a Si dangling bond (backed by three C) near the interface of SiO2 on the polar faces of 4H-SiC, 0.8 Å into the 4H-SiC from interface 1, the Si face, (0001), of 4H-SiC against SiO2, total charge 0, reaction: Si-H → bare Si + H in a nearby bond by HSE06 + transition-state theory with a kT/h prefactor (remark: one path at one site in one model; the bonds that change differ from those named; an end point may not be fully relaxed; the reactants have a lower arrangement; a lower spin state wasn't relaxed; this method missed its lab check) → order of magnitude, log10(k/s⁻¹), of the forward rate with zero-point vibrational energy correction at 125 °C -37.7, order of magnitude, log10(k/s⁻¹), of the forward rate with zero-point vibrational energy correction at 400 °C -16.8